{"compound": "bare Cu(111) slab", "system": "H2O adsorbed on a full inhibitor layer of benzotriazole (bound by benzotriazole → C6H4N3* + ½ H2; 4.7 per nm²), 1.48 nm² cell", "method": "r2SCAN+rVV10", "remark": "this method missed its lab check on layers' densities and losses; includes a rearrangement of the surface", "molecular adsorption energy (negative if bound) [eV]": -0.53}
{"compound": "Mo₅Si₃", "space_group": "I4/mcm", "system": "Si on Mo's site paired with one Mo vacancy", "method": "PBEsol + transition-state theory with r2SCAN vibrations", "remark": "the same calculation in r2SCAN missed its lab check on diffusion in compounds; a lower path may exist", "log10 D_defect (cm²/s) at 300 °C, in-plane (⊥ c)": -36.0}
{"compound": "gaseous PF2Br⁻", "system": "doublet, anion of: bromodifluorophosphine", "method": "ωB97X-D3(BJ)", "shortest P–F bond length (central atom to ligand) [angstrom]": 1.606, "longest centre–ligand distance r_max(P–F) [angstrom]": 1.670, "P-Br internuclear distance [angstrom]": 2.849, "smallest bromine–phosphorus–fluorine angle [deg]": 86, "largest Br–P–F bond angle [deg]": 178, "F–P–F angle [deg]": 92}
{"compound": "interstitial H in amorphous InGaZnO4 of low density (5.53 g/cm³)", "method": "HSE06 (relaxed in HSE06) + transition-state theory with r2SCAN prefactors", "remark": "a learned potential made the glass; the activation energy is too high, to judge by measurements", "inter-sample standard deviation of the diffusivity activation energy, charge state +1, between 100 and 400 °C [eV]": 0.11}
{"compound": "gaseous Rh(OMe)2", "system": "name: dimethoxorhodium", "method": "ωB97M-V//ωB97X-D3(BJ)", "ground-state 2S + 1 value": 2}
{"compound": "the gas-phase dissociation MnBr(CO)2⁺ → Mn(CO)2 + Br⁺", "method": "ωB97M-V//ωB97X-D3(BJ)", "remark": "not checked against measurements", "0 K dissociation energy [eV]": 8.67}
{"compound": "clean Si(100) surface with the p(2×2) buckled-dimer reconstruction", "system": "one impact of a neutral 15 eV Ar atom, incident along the normal, on a line that passes 1.79 Å from Si at the top and 0.84 Å from Si 1.4 Å below the top, slab at 0 K", "method": "r2SCAN molecular dynamics", "remark": "one trajectory, not a mean", "maximum depth reached by the incident Ar (zero at the highest slab atom, positive into the slab) [angstrom]": 0.73, "closest-approach distance r_min of the projectile to any silicon atom [angstrom]": 1.97, "maximum recoil energy Er,max of Si slab atoms [eV]": 1.63}
{"compound": "nitrogen-on-oxygen substitutional defect in amorphous indium-gallium-zinc oxide (In:Ga:Zn molar ratio of 3:2:1)", "system": "at an O site originally bonded to Ga at 1.91 Å, In at 2.17 Å, In at 2.21 Å, Zn at 2.24 Å", "method": "r²SCAN", "remark": "a learned potential made the glass; not checked against measurements, and a related check on crystals missed; one site in one model", "incorporation energy of ½N₂ into the O vacancy (initial charge 0, final charge -1, Fermi energy at the CBM, negative if exothermic) [eV]": 0.21, "incorporation energy of ½N₂ into the O vacancy (initial charge +2, final charge -1, Fermi energy at the CBM, negative if exothermic) [eV]": 1.48}
{"compound": "NH adsorbed on Al/Rh-terminated RhAl(110)", "system": "1.01 nm² cell", "method": "optB88-vdW//rev-vdW-DF2", "remark": "not checked against measurements", "integral formation energy per adsorbate at 1.0 nm⁻², NH₃(g)/H₂(g) references [eV]": -0.34, "integral formation energy per adsorbate at 4.0 nm⁻², NH₃(g)/H₂(g) references [eV]": -0.34, "integral formation energy per adsorbate at 5.9 nm⁻², NH₃(g)/H₂(g) references [eV]": -0.29, "integral formation energy per adsorbate at 7.9 nm⁻², NH₃(g)/H₂(g) references [eV]": -0.19}
{"compound": "bare Ru(0001)", "system": "C atom (in CH3; bonded to 3 H, and to 3 Ru of the surface) of reacted SiMe3(OEt) (split into C4H11OSi (on Ru) and CH3 (on Ru)), coverage 0.99 per nm²", "method": "r2SCAN ΔSCF on r2SCAN+rVV10 geometries", "remark": "not checked against measurements; other products may be lower", "core-level C 1s binding-energy shift (relative to C bonded to 3 H and Si in gaseous SiMe3(OEt), after adding the adsorbate-free surface's work function) [eV]": -0.60, "initial-state part of the C 1s shift (relative to C bonded to 3 H and Si in gaseous SiMe3(OEt), after adding the adsorbate-free surface's work function) [eV]": 2.74, "final-state (screening) part of the C 1s shift (relative to C bonded to 3 H and Si in gaseous SiMe3(OEt), after adding the adsorbate-free surface's work function) [eV]": -3.34}
{"compound": "Ag", "space_group": "Fm3̄m", "system": "Au on Ag's site at the intrinsic stacking fault on (111), relative to its site in the bulk", "method": "PBEsol on rescaled r2SCAN geometries (VASP)", "remark": "not checked against measurements", "E_seg (hexagonal stacking, 1.2 Å from the fault midplane) [eV]": 0.004, "segregation energy in a cubic-stacked layer 3.6 Å from the fault centre [eV]": 0.000, "segregation energy in a cubic-stacked layer 5.9 Å from the fault centre [eV]": -0.001}
{"compound": "neutral H atom interacting with a neutral Ir atom in vacuum", "system": "lowest electronic state found, classical scattering by the repulsive part of the potential, by centre-of-mass energy", "method": "scalar-relativistic r2SCAN", "remark": "not checked against measurements", "momentum-transport cross section for collisions at 100 eV [Å²]": 1.17, "momentum-transport cross section for collisions at 300 eV [Å²]": 0.591, "momentum-transport cross section for collisions at 1000 eV [Å²]": 0.231, "momentum-transport cross section for collisions at 3000 eV [Å²]": 0.0854}
{"compound": "reaction cyclo[C(CHC)CHCHCHCH]* → CHCHCHC(CH)CHC* on Rh(111) precovered with 4.0 CO per nm²", "system": "1.01 nm² cell", "method": "harmonic transition-state theory on RPBE//rev-vdW-DF2", "log10 of the forward rate constant in s⁻¹ at 200 °C": 0.0, "log10 of the forward rate constant in s⁻¹ at 300 °C": 2.3, "log10 of the forward rate constant in s⁻¹ at 400 °C": 3.8, "base-10 logarithm of the reverse reaction rate constant in s⁻¹ at 300 °C": 8.9}
{"compound": "gaseous NO⁻", "system": "triplet, anion of: nitric oxide", "method": "ωB97M-V//ωB97X-D3(BJ)", "remark": "the singlet is spin-contaminated, so the true gap is probably about twice this", "singlet energy relative to the triplet (without ZPE) [eV]": 0.43}
{"compound": "SiF4 adsorbed on 4H-SiC(0001), with one OH on each top Si atom", "system": "coverage 1.02 per nm², intact", "method": "HSE06-D3//r2SCAN+rVV10", "remark": "not checked against measurements; an idealized termination", "adsorption energy E_ads (negative = exothermic) [eV]": -0.29}
{"compound": "gas-phase ligand exchange Pt(MeCp)(CH3)3 + SiH2Cl2 → PtH(MeCp)(CH3)2 + SiHCl2CH3", "method": "r2SCAN-D4//ωB97X-D3(BJ)", "remark": "not checked against measurements", "H(products) − H(reactants) at 298 K [kJ/mol]": -73.4}
{"compound": "anion dissociation (Mo(SiH₃)F₅⁻ → Mo(SiH₃)F₄⁻ + F, gas phase)", "method": "ωB97M-V//ωB97X-D3(BJ)", "remark": "not checked against measurements", "0 K dissociation energy [eV]": 3.81}
{"compound": "N on O's site in amorphous In-Zn oxide (In:Zn = 5:1)", "system": "at an O site originally bonded to Zn at 1.90 Å, In at 2.09 Å, In at 2.22 Å, Fermi level at the conduction band minimum, against ½N2 and ½O2", "method": "DD-PBE0", "remark": "a learned potential made the glass; not checked against measurements, and a related check on crystals missed; one site in one model", "energy required to form the defect in charge state +1 [eV]": 4.62, "energy required to form the defect in charge state -1 [eV]": 4.61}
{"compound": "gas-phase reaction Mg(nPr)2 → MgH(nPr) + propene", "method": "CCSD(T)//PBE0-D3(BJ)", "remark": "not checked against measurements", "molar enthalpy of reaction, Δ_rH_m, at 298 K [kJ/mol]": 88.5}
{"compound": "dissociative electron capture by gaseous CHClI to give CHCl⁻ and atomic iodine", "method": "B2GP-PLYP-D3(BJ)//ωB97X-D3(BJ)", "remark": "not checked against measurements", "thermochemical onset at 0 K [eV]": 1.18}
{"compound": "bare monoclinic HfO2(-111)", "system": "ordered monolayer of the thiol C4H10S (R-SH → RS* + H*, R = butyl, H* on a surface anion)", "method": "optB88-vdW on rev-vdW-DF2 geometries", "remark": "not checked against measurements; a small difference, which magnifies errors; at one density or more, protons moved, so the layer isn't quite the equation's product", "reaction energy per additional molecule as coverage goes from 2.29 to 4.58 nm⁻² (negative if favourable) [eV]": -1.2}
{"compound": "electron-impact cracking of Sb(CF₃)₂ gas to Sb(CF₃)⁺ + CF₃ + 2e⁻", "method": "r2SCAN-D4//ωB97X-D3(BJ)", "remark": "not checked against measurements", "thermochemical onset at 0 K [eV]": 11.09}
{"compound": "HI adsorbed on a β-Si₃N₄(0001) surface terminated with 6.0 NH₂ nm⁻² and 6.0 NH nm⁻²", "system": "coverage 0.67 per nm², reacted: split into I (unbound) and H (on N), 1 I-H bond opened", "method": "rev-vdW-DF2//r2SCAN+rVV10", "remark": "not checked against measurements; other products may be lower", "reactive chemisorption energy, gas-phase reference (negative = exothermic) [eV]": -1.16}
{"compound": "gas-phase reaction Zr(N(CH3)2)3Cp → Zr(CH3NCH2)(N(CH3)2)Cp + HN(CH3)2", "method": "PBE0-D3(BJ)", "abs(ν_imag) at the TS [cm-1]": 1412, "length of the breaking C-H bond in the transition state [angstrom]": 1.499, "length of the breaking Zr-N bond in the transition state [angstrom]": 2.249, "forming N-H bond distance at the TS [angstrom]": 1.299}